Simulation summary

| Crystal | Symmetry | System | Functional | Remark | Result |
|---|---|---|---|---|---|
| LiMg₄Os₂H₁₃ | P6₃/mmc, no. 194 | missing hydrogen atom (v(H)), 2b site (0, 0, 0.25) | r²SCAN with HSE06 band edges | further charges may be stable | unpaired electron count at charge +1 0.00; unpaired electron count at charge 0 1; unpaired electron count at charge -1 0.00 |
| Li4Ca2MgSi2N6 | C2/m | Li vacancy | r²SCAN with HSE06 band edges | further charges may be stable | unpaired electron count at charge 0 1; unpaired electron count at charge -1 0.00 |
| CaZn₃O₄ | Cm, no. 8 | missing zinc atom (v(Zn)), crystallographic site 2a located at 0.24, 0, 0.89 | r²SCAN with HSE06 band edges | further charges may be stable | unpaired electron count at charge +3 1; unpaired electron count at charge +2 0.00; unpaired electron count at charge 0 0.00; unpaired electron count at charge -1 1; unpaired electron count at charge -2 0.00 |
| Sr₂GaSbO₆ | I4/m, no. 87 | gallium-on-antimony antisite defect (Ga(Sb)) | r²SCAN with HSE06 band edges | - | unpaired electron count at charge +1 1; unpaired electron count at charge 0 0.00; unpaired electron count at charge -1 1; unpaired electron count at charge -2 0.00 |
| AgCuHgGeS4 | I-4 | S vacancy | r²SCAN with HSE06 band edges | further charges may be stable | unpaired electron count at charge 0 0.00; unpaired electron count at charge -1 1 |
| AlV₃O₉ | C2/c, no. 15 | magnesium dopant on an aluminum site (Mg(Al)) | r²SCAN with HSE06 band edges | - | unpaired electron count at charge +1 0.00; unpaired electron count at charge 0 1; unpaired electron count at charge -1 0.00 |
| Ba₂Sn | Pnma, no. 62 | indium dopant on a tin site (In(Sn)) | r²SCAN with HSE06 band edges | - | unpaired electron count at charge +1 2; unpaired electron count at charge 0 1; unpaired electron count at charge -1 0.00 |
| NaPO3 | P-1 | interstitial Li | r²SCAN with HSE06 band edges | further charges may be stable | unpaired electron count at charge +1 0.00; unpaired electron count at charge 0 1 |
| Na₂PdO₂ | Immm, no. 71 | nitrogen dopant on an oxygen site (N(O)) | r²SCAN with HSE06 band edges | - | unpaired electron count at charge +1 0.00; unpaired electron count at charge 0 1; unpaired electron count at charge -1 0.00 |
| HgZnS₂ | P4̄m2, no. 115 | sulfur-on-mercury antisite defect (S(Hg)) | r²SCAN with HSE06 band edges | - | unpaired electron count at charge +2 0.00; unpaired electron count at charge +1 1; unpaired electron count at charge 0 0.00; unpaired electron count at charge -2 0.00 |
| B-Ta2O5 | C2/c | interstitial Zn | r²SCAN with HSE06 band edges | further charges may be stable | unpaired electron count at charge +2 0.00; unpaired electron count at charge +1 1 |
| Te₂O₅ (tellurium pentoxide) | P2₁, no. 4 | missing tellurium atom (v(Te)), crystallographic site 2a located at 0.14, 0, 0.38 | r²SCAN with HSE06 band edges | further charges may be stable | unpaired electron count at charge +2 2; unpaired electron count at charge +1 1; unpaired electron count at charge 0 0.00; unpaired electron count at charge -2 0.00 |
| Y₄Ga₂O₉ | P2₁/c, no. 14 | yttrium-on-gallium antisite defect (Y(Ga)), Wyck. 4e, frac. coords [0.09, 0.67, 0.39] | r²SCAN with HSE06 band edges | - | unpaired electron count at charge +3 1; unpaired electron count at charge +2 0.00; unpaired electron count at charge +1 1; unpaired electron count at charge 0 0.00; unpaired electron count at charge -2 0.00 |
| Y₆WO₁₂ | R3̄, no. 148 | niobium dopant on a tungsten site (Nb(W)) | r²SCAN with HSE06 band edges | - | unpaired electron count at charge +1 0.00; unpaired electron count at charge 0 1; unpaired electron count at charge -1 0.00 |
| MgAl₂TiO₆ | R3, no. 146 | aluminum-on-titanium antisite defect (Al(Ti)) | r²SCAN with HSE06 band edges | - | unpaired electron count at charge +2 1; unpaired electron count at charge +1 0.00; unpaired electron count at charge 0 1; unpaired electron count at charge -1 0.00 |
| K₃(CO₃)F | R3̄c, no. 167 | missing fluorine atom (v(F)) | r²SCAN with HSE06 band edges | - | unpaired electron count at charge +1 0.00; unpaired electron count at charge 0 1; unpaired electron count at charge -1 0.00 |
| Mg₂BrCl₃ | R3̄m, no. 166 | bromine-on-chlorine antisite defect (Br(Cl)) | r²SCAN+rVV10 with HSE06 band edges | - | unpaired electron count at charge +1 1; unpaired electron count at charge 0 0.00 |
| Ca₃Al₂P₄ | C2/c, no. 15 | nickel dopant on an aluminum site (Ni(Al)) | r²SCAN with HSE06 band edges | - | unpaired electron count at charge +1 2; unpaired electron count at charge -1 2; unpaired electron count at charge -2 1; unpaired electron count at charge -3 0.00 |
| Ag2CdSiS4 | Pmn21 | Cd vacancy | r²SCAN with HSE06 band edges | further charges may be stable | unpaired electron count at charge 0 0.00; unpaired electron count at charge -1 1; unpaired electron count at charge -2 0.00 |
| Zn₂SeS | R3m, no. 160 | native selenium interstitial (Seᵢ) | r²SCAN with HSE06 band edges | - | unpaired electron count at charge +1 1; unpaired electron count at charge 0 0.00 |
| InAlSb₂ | P4̄m2, no. 115 | silicon dopant on an aluminum site (Si(Al)) | r²SCAN+rVV10 with HSE06 band edges | - | unpaired electron count at charge +1 0.00; unpaired electron count at charge 0 1 |
| 4H-carborundum | P6₃mc, no. 186 | beryllium dopant on a silicon site (Be(Si)), Wyckoff site 2b, x = 1/3, y = 2/3, z = 0.25 | r²SCAN with HSE06 band edges | further charges may be stable | unpaired electron count at charge -1 1; unpaired electron count at charge -2 0.00 |
| BaPdS2 | Cmcm | interstitial Ba | r²SCAN+rVV10 with HSE06 band edges | further charges may be stable | unpaired electron count at charge +2 0.00; unpaired electron count at charge +1 1 |
| cubic scandium(III) oxide | Ia3̄, no. 206 | sodium interstitial (Naᵢ) | r²SCAN with HSE06 band edges | further charges may be stable | unpaired electron count at charge +1 0.00; unpaired electron count at charge 0 1 |